We ran ωB97M-V/C-PCM//B3LYP-D4 on the aqueous cleavage of the Si-C bond of Si(OH)2-CH2 in the ring Si(OH)2CH2(SiH2CH2) (a cluster model of SiC or SiCO) by acid hydrolysis with H3O⁺ (3 further explicit waters, etchant at 1 mol/L, an alternative to the lowest path found, dissociative path) (remark: this method missed its lab check; rough, as a constrained structure stands in for a saddle; probably too high, as the hydronium must stay beside the bond) and found that its Δ‡G at 25 °C (greatest increase from the reactants or any preceding local minimum) is 111.1 kJ/mol.
We ran r2SCAN on PBEsol geometries on randomly distributed substitutional In on Ir sites in cubic Ir [Fm-3m] (12.0 per 100 lattice sites) and found that its approximate Ir share of the projected DOS at the Fermi level is 97 % and its approximate In share of the projected DOS at the Fermi level is 3 %.
When a nearest-neighbor V(N)–Zr(Al) pair in w-AlN (charge -1, spin 1/2, about Cs symmetry, nucleus: Zr with 4 N at 2.12 to 2.86 Å, part of the defect and with the most spin) is calculated with r2SCAN on HSE06 geometries (remark: not checked against measurements), the ⁹¹Zr quadrupole coupling constant C_Q is -10.9 MHz.
We ran PBEsol (partly with r2SCAN force constants) + T-matrix and Boltzmann transport on Er(Ga) in cubic GaSb (neutral, Er relaxed off the site, like an interstitial beside a vacancy, 1e20 defects/cm³) (remark: the same calculation in r2SCAN missed its lab check; from a small supercell, whose images affect the defect strongly; the host's gap nearly or wholly closes in this functional) and found that its mean phonon-defect scattering rate at 0.5 THz (mass perturbation only) is 0.051 ns⁻¹, its mean phonon-defect scattering rate at 1 THz (mass perturbation only) is 2.6 ns⁻¹, its mean phonon-defect scattering rate at 1.5 THz (mass perturbation only) is 26 ns⁻¹, its mean phonon-defect scattering rate at 2 THz (mass perturbation only) is 14 ns⁻¹ and its mean phonon-defect scattering rate at 3 THz (mass perturbation only) is 3.8 ns⁻¹.
We ran harmonic transition-state theory on r2SCAN+rVV10//rev-vdW-DF2 on the reaction CH3N(CH2)CHCH(O)N(CH3)CH3* → CH3N(CH)CHCH(O)N(CH3)CH3* + H* on Co(0001) (remark: the same calculation in rev-vdW-DF2 missed its lab check on barriers) and found that its lg(k_fwd/s⁻¹) at 200 °C is 9.1, its lg(k_fwd/s⁻¹) at 300 °C is 9.8, its lg(k_fwd/s⁻¹) at 400 °C is 10.3 and its log10(k_rev/s⁻¹) at 300 °C, per site at unit coverages is 6.8.
When a short-circuited Mo(110)/Hf0.5Zr0.5O2(001)/Mo(110) capacitor with a polar Pca2_1 film (8 cation planes thick, ordered alloy, bcc Mo strained to fit the film, abrupt single-domain model, polarization counted from cubic fluorite, with Zr in place of all the outermost cations at its top interface, polarized away from the top interface, at the interface that the polarization points toward) is calculated with r2SCAN+rVV10 (remark: not checked against measurements; the film reconstructed here), the areal density of Zr(film)–Mo(electrode) contacts is 13.9 per nm², the minimum d(Zr–Mo) across the interface (film Zr, electrode Mo) is 2.81 Å and the ⟨d⟩ of Zr(film)–Mo(electrode) contacts is 3.19 Å.
We ran HSE06 on a nearest-neighbor Y(Hf)–In(Hf) pair in monoclinic HfO2 [P2_1/c] (charge -1, spin 1/2, about C1 symmetry, nucleus: Hf with 7 O at 2.06 to 2.16 Å, 2.1 Å from the atom with the most spin) (remark: this charge is never the stable one; the isotropic part lacks core polarization) and found that its ¹⁷⁷Hf HFC principal value A_ii (lowest in magnitude) is -20.3 MHz, its ¹⁷⁷Hf A-tensor eigenvalue of intermediate magnitude is -21.3 MHz and its ¹⁷⁷Hf principal hyperfine coupling constant (largest in magnitude) is -22.9 MHz.
We ran HSE06 on Ge on Zr's site next to Sr on Zr's site in monoclinic ZrO2 [P21/c] (charge -1, spin 1/2, about C1 symmetry, nucleus: Ge with 6 O at 1.85 to 2.05 Å, part of the defect, 2.92 Å from the atom with the most spin) (remark: this charge is never the stable one; the isotropic part lacks core polarization) and found that its isotropic component of the germanium-73 hyperfine tensor is 7.16 MHz and its anisotropic ⁷³Ge hyperfine coupling constant b (A∥ = a + 2b) is 0.21 MHz.
We ran LC-ωPBE-D3(BJ)/SMD//B3LYP-D4 on the aqueous cleavage of the Si-N bond of Si(OH)3-N(CH3)SiH3 (a cluster model of SiCN) by HF (3 further explicit waters, etchant at 1 mol/L, associative path) (remark: this method missed its lab check) and found that its Gibbs free energy of association of the separated reactants into the reactant complex at 25 °C is 22.7 kJ/mol, its Gibbs free energy of the first transition state (Si-F bond formation) relative to the separated reactants at 25 °C is 40.3 kJ/mol, its ΔG(INT) vs. separated reactants (adduct, 25 °C) is -16.6 kJ/mol, its ΔG‡(TS2) with respect to the separated reactants for Si–N bond scission at 25 °C is -3.2 kJ/mol and its G(product complex) − G(separated reactants) at 25 °C is -34.1 kJ/mol.
We ran PBE0-D3(BJ)//ωB97X-D3(BJ) on the pre-reaction complex of the gas-phase protolysis InCl2F + HCl → InCl3 + HF (singlet) (remark: not checked against measurements) and found that its H − H(separated reactants) at 298 K is -44.0 kJ/mol.
We ran RPBE//rev-vdW-DF2 on N2O on Cp-precovered Ru(0001) (1.9 Cp/nm²) (1.59 nm² cell) (remark: the same calculation in rev-vdW-DF2 missed its lab check on clean surfaces) and found that its adsorption energy ΔE_ads (exothermic negative) is -0.33 eV.
When the reaction MoO2(acac)2* + H* → MoO2(acac)* + Hacac* on Mo(321) (Hacac: acetylacetone (enol), acac: acetylacetonate) is calculated with r2SCAN+rVV10//rev-vdW-DF2 (remark: the same calculation in rev-vdW-DF2 missed its lab check; a lower path, on which other bonds change too, may exist; the barrier may be far too high, as the path may not begin at the reactant's lowest pose; only an estimate, as no saddle converged), the E_act vs. separately adsorbed reactants is 2.24 eV.
When the reaction MoO2Cl2 → MoO2Cl* + Cl* (dissociative adsorption) on bare anatase TiO2 (101) slab (1.16 nm² cell) is calculated with ωB97M-V//r2SCAN+rVV10 (remark: not checked against measurements), the binding energy before reaction (negative if bound) is -1.35 eV.
We ran LAK on r2SCAN geometries on an O atom (bonded to 2 In and 1 Zn at 1.92 to 2.07 Å) in a-In-Zn-O (cation ratio In:Zn = 5:1) (defect-free, quenched sample 4) (remark: such values missed their lab check; a learned potential made the glass) and found that its oxygen-17 quadrupolar coupling C_Q is 4.56 MHz.
When [Hf(C6H5O)(OH)5]²⁻(aq) (octahedral, singlet, ligand bound by 1 phenolic O; ligand, in any protonation state: phenolate) is calculated with ωB97M-V/SMD//B3LYP-D4 with no outer waters, the Hf–ligand phenolic O Wiberg bond index is 0.54, the lowest Hf–hydroxide bond order (Wiberg) is 0.63 and the maximum Hf–OH Wiberg bond index is 0.65.
We ran HSE06 on interstitial hydrogen close to the interface between SiO2 and GaN(1-100) (3.3 Å into the amorphous SiO2 from interface 1, bonded to 1 O at charge +1, bonded to 1 Si at charge -1) (remark: one site in one model; its depth differs with its charge; this method missed its lab check; includes rebonding) and found that its ΔQ (+1/-1) is 7.6 amu^½ Å.
When the etch step CH3F(g) → CH3 (on 2 Ni) + F (on 1 Si) (CH3F breaking its C-F bond) on clean (010) facet of NiSi (space group No. 62, Pnma setting, b shortest) (1.13 nm² cell) is calculated with r2SCAN+rVV10 (remark: not checked against measurements; the surface is metastable, as it has a lower form), the overall reaction energy of the same dissociative step from non-interacting reactants to the most stable final state found (which may not be bonded as written) is -3.57 eV.
When the reaction SiCl* → Cl* + Si* on Ru/Si-terminated CsCl-type RuSi(110) precovered with 14.4 Si per nm² (0.97 nm² cell) is calculated with r2SCAN+rVV10//rev-vdW-DF2 (remark: the same calculation in rev-vdW-DF2 missed its lab check on clean surfaces' barriers; the barrier may be too high, as the path starts above the reactants' lowest state; the saddle has no imaginary mode on a rigid slab; the surface itself rearranges), the difference in gas-referenced transition-state energy between the covered and clean surfaces (covered − clean) is 0.76 eV.
When Zr(Si) in orthorhombic Ni2Si [Pnma] is calculated with PBEsol on r2SCAN geometries (remark: not checked against measurements), the Zr impurity formation energy, referenced to bulk Zr and bulk Si is 1.40 eV.
When Ag on Te's site in α-TeO2 [P41212] is calculated with r2SCAN with HSE06 band edges (remark: such peaks were too low in GaN), the luminescence band maximum for radiative capture of a hole by the defect with charge -3 is 1.34 eV.
We ran r2SCAN+rVV10 on polar orthorhombic (Pca21) Hf0.75Zr0.25O2 with Gd on 12.5% of the cation sites and compensating vacancies on 3.12% of the O sites (stress-free, one quasi-random Hf21Zr7Gd4O62 cell, uniform polarization reversal through the tetragonal structure) and found that its anion switching displacement relative to the cations (mean) is 0.405 Å and its effective charge of an anion over its travel is -2.00 e.
When the reaction O-H* + AlMe2Cl → O-AlMe2* + HCl (first ligand exchange) on α-cristobalite SiO2(101) with a single-silanol surface concentration of 4.9 × 10¹⁴ cm⁻² (1.63 nm² cell) is calculated with transition-state theory on RPBE//r2SCAN+rVV10 (remark: r2SCAN+rVV10 missed its lab check on barriers; this method's largest rise lies between other states), the log10 of the gas-surface reaction rate per available site (s⁻¹) at a reactant partial pressure of 1 Torr and 400 °C is -2.8, the decadic logarithm of the unimolecular rate constant (s⁻¹) for reaction of the adsorbed complex at 100 °C is 3.2, the decadic logarithm of the unimolecular rate constant (s⁻¹) for reaction of the adsorbed complex at 200 °C is 5.2, the decadic logarithm of the unimolecular rate constant (s⁻¹) for reaction of the adsorbed complex at 300 °C is 6.4 and the decadic logarithm of the unimolecular rate constant (s⁻¹) for reaction of the adsorbed complex at 400 °C is 7.3.
We ran PBEsol on the band of the umbrella of CH3 bonded to Si (2 modes per cell) at the reacting site after the step O-H* + O-SiMe2(NMe2)* → (O)2SiMe2* + HNMe2 (earlier: SiMe2(NMe2)2 binds at O-H and loses NMe2 as HNMe2) on amorphous InGaZnO4 surface carrying 6.9 × 10¹⁴ OH/cm² (1.2 nm² cell) (remark: not checked against measurements; one small patch, and a learned potential made the glass; the product may have lower forms) and found that its I_IR per cell (E ⊥ surface) is 35 km/mol.
When an O atom (of a hydroxyl; neighbours Ga at 1.95 Å (which has 5 O), Zn at 2.10 Å (4 O), Zn at 2.10 Å (5 O); H at 1.000 Å; 1.0 Å from the defect) at interstitial H (charge +1; as a hydroxyl; nearest metals Ga at 2.4 Å, Zn at 2.5 Å, Zn at 2.5 Å, Ga at 2.7 Å and Ga at 2.8 Å) in a-Ga-Zn-O (cation ratio Ga:Zn = 2:1) (1 eV broadening, energy scale calibrated to ZnO's measured peak) is calculated with LAK with a full core hole on r2SCAN geometries (remark: not checked against measurements; a learned potential made the glass), the absorption cross-section at the only O K-edge peak is 1.66 Mb.